Cl-covered Au(111) at a coverage of 6.9 Cl atoms/nm², starting from the clean surface (0.87 nm² slab cell) was studied in r2SCAN+rVV10 (remark: a rebuilt layer, which a real surface needn't reach; from a provisional projection), where its mean ICOHP per Cl–Au bond, added Cl with 2 Au neighbours equals -1.71 eV and its mean chlorine–gold bond order (ICOBI) for added chlorine bound to 2 Au equals 0.28.